DFT results

[MACE-MPA-0 (machine-learned potential)] Fe3Co2Pt (P-3m1): isotropic shear modulus μ (Hill approximation) = 64.78 GPa, polycrystalline Young's modulus (Hill) = 176.4 GPa, C11 = 347.2 GPa, C12 = 159.1 GPa, C13 = 124.9 GPa, C33 = 395.9 GPa
[PET-MAD-S 1.6 (machine-learned potential)] La4Pd3Rh (P-1), P1 order with 50% unlike pairs: isotropic shear modulus μ (Hill approximation) = 13.94 GPa, polycrystalline Young's modulus (Hill) = 38.75 GPa, Γ-point frequency of the computational cell's topmost phonon branch = 133.4 cm⁻¹, relative energy vs. Cm ordering = -5.262 meV/atom, Poisson's ratio ν_H in the Hill approximation = 0.390, polycrystalline longitudinal elastic wave velocity v_l = 3.061 km s⁻¹
[rev-vdW-DF2] KSbI4 (C2/m): isotropic shear modulus μ (Hill approximation) = 6.27 GPa, polycrystalline Young's modulus (Hill) = 15.98 GPa, Poisson's ratio ν_H in the Hill approximation = 0.274
[PET-OMat-S+D3(BJ) (machine-learned potential)] Mg4Se2I3Br (Cm): isotropic shear modulus μ (Hill approximation) = 15.27 GPa, polycrystalline Young's modulus (Hill) = 38.56 GPa, Poisson's ratio ν_H in the Hill approximation = 0.262
[PET-OMAD-S (machine-learned potential)] MgHg2Be2Se5 (I-4m2): isotropic shear modulus μ (Hill approximation) = 18.37 GPa, polycrystalline Young's modulus (Hill) = 49.86 GPa, C11 = 89.79 GPa, C12 = 30.60 GPa, C13 = 49.71 GPa, C33 = 87.62 GPa
[PET-OMat-S (machine-learned potential)] InAlSe2 (P4/mmm): isotropic shear modulus μ (Hill approximation) = 19.38 GPa, polycrystalline Young's modulus (Hill) = 50.85 GPa, C11 = 71.04 GPa, C12 = 35.81 GPa, C13 = 29.25 GPa, C33 = 75.34 GPa
[SevenNet-0 (machine-learned potential)] Ti3Pt3GeSi2 (Imm2): isotropic shear modulus μ (Hill approximation) = 21.12 GPa, polycrystalline Young's modulus (Hill) = 60.57 GPa, Poisson's ratio ν_H in the Hill approximation = 0.434, polycrystalline longitudinal elastic wave velocity v_l = 4.461 km s⁻¹, transverse acoustic velocity v_T in polycrystalline form = 1.523 km s⁻¹, Debye temperature Θ_D from the average sound velocity = 199.1 K
[MACE-MPA-0 (machine-learned potential)] Ti4Ru3Al (Pmmm): isotropic shear modulus μ (Hill approximation) = 73.27 GPa, polycrystalline Young's modulus (Hill) = 195.6 GPa, Poisson's ratio ν_H in the Hill approximation = 0.335, polycrystalline longitudinal elastic wave velocity v_l = 6.342 km s⁻¹, transverse acoustic velocity v_T in polycrystalline form = 3.162 km s⁻¹, Debye temperature Θ_D from the average sound velocity = 430.4 K
[Stillinger-Weber (force field)] CdHg2ZnS4 (Ama2): isotropic shear modulus μ (Hill approximation) = 27.50 GPa, polycrystalline Young's modulus (Hill) = 72.60 GPa, Γ-point frequency of the computational cell's topmost phonon branch = 419.4 cm⁻¹, relative energy vs. I-42m ordering = 7.309 meV/atom, Poisson's ratio ν_H in the Hill approximation = 0.320, polycrystalline longitudinal elastic wave velocity v_l = 4.094 km s⁻¹
[MACE-MPA-0 (machine-learned potential)] ZrAgSn (I4/mmm): isotropic shear modulus μ (Hill approximation) = 39.96 GPa, polycrystalline Young's modulus (Hill) = 106.3 GPa, C11 = 145.9 GPa, C12 = 95.93 GPa, C13 = 73.99 GPa, C33 = 161.3 GPa
[LDA] Zn2In2S2Se3 (P-3m1): isotropic shear modulus μ (Hill approximation) = 22.34 GPa, polycrystalline Young's modulus (Hill) = 58.86 GPa, C11 = 98.60 GPa, C12 = 43.10 GPa, C13 = 28.02 GPa
[PBEsol] CsAuHgS2 (Cmme): isotropic shear modulus μ (Hill approximation) = 4.95 GPa, polycrystalline Young's modulus (Hill) = 13.66 GPa, Poisson's ratio ν_H in the Hill approximation = 0.379, polycrystalline longitudinal elastic wave velocity v_l = 1.907 km s⁻¹, transverse acoustic velocity v_T in polycrystalline form = 0.841 km s⁻¹
[MACE-MPA-0 (machine-learned potential)] CdNi5 (P-62m): isotropic shear modulus μ (Hill approximation) = 50.34 GPa, polycrystalline Young's modulus (Hill) = 133.2 GPa, C11 = 162.7 GPa, C12 = 75.58 GPa, C13 = 111.2 GPa, C33 = 273.2 GPa
[vdW-DF2] BeFe2Si (P4/mmm) (remark: doubtful: differences from other cells or methods may come from unequal k-meshes, smearings or other settings): isotropic shear modulus μ (Hill approximation) = 100.5 GPa, polycrystalline Young's modulus (Hill) = 256.6 GPa, C11 = 287.9 GPa, C12 = 137.6 GPa, C13 = 141.1 GPa, C33 = 313.8 GPa
[SevenNet-0 (machine-learned potential)] Pb2SnSTe2 (I4/mmm): isotropic shear modulus μ (Hill approximation) = 17.34 GPa, polycrystalline Young's modulus (Hill) = 44.76 GPa, C11 = 56.24 GPa, C12 = 34.95 GPa, C13 = 13.93 GPa, C33 = 82.21 GPa
[MACE-MPA-0 (machine-learned potential)] MgZrFeGe2 (C2/m): isotropic shear modulus μ (Hill approximation) = 44.97 GPa, polycrystalline Young's modulus (Hill) = 118.4 GPa, Poisson's ratio ν_H in the Hill approximation = 0.316, polycrystalline longitudinal elastic wave velocity v_l = 5.184 km s⁻¹, transverse acoustic velocity v_T in polycrystalline form = 2.688 km s⁻¹, Debye temperature Θ_D from the average sound velocity = 349.1 K